DFT results

HSE06-D3(BJ)//r2SCAN+rVV10 with a ωB97M-V cluster correction predicts that the reaction O-SiH(NMe2)2* + tBuOH → O-SiH(NMe2)(OtBu)* + HNMe2 (co-reactant's ligand exchange; following O-H* + SiH(NMe2)3 → O-SiH(NMe2)2* + HNMe2; the grafted Si is bonded to one O of the surface) on α-cristobalite SiO2(101) with 4.9 single silanols per nm² (1.63 nm² cell) (remark: r2SCAN+rVV10 missed its lab check on barriers; a higher saddle may lie on the way) has an activation energy E_a measured from the adsorbed state of 1.29 eV, a barrier height measured from the separated reactants of 0.41 eV, a back-reaction barrier from the surface-bound products of 1.24 eV and an overall energy barrier including desorption (largest rise from any state to a subsequent one) of 1.29 eV.
r2SCAN+rVV10 gives the etch step CH3Cl(g) → CH3 (on 1 Ge) + Cl (on 1 Ge) (CH3Cl breaking its C-Cl bond) on bare Ge(111), with adatoms and rest atoms (2×2) (cell area 1.66 nm²) (remark: not checked against measurements) an E_a (from the adsorbed state) of 0.70 eV, an energy of the transition state with respect to the infinitely separated reactants of 0.34 eV, a reverse activation barrier of 2.42 eV and a largest energy rise from any state to a later one on the reaction profile (overall barrier) of 0.70 eV.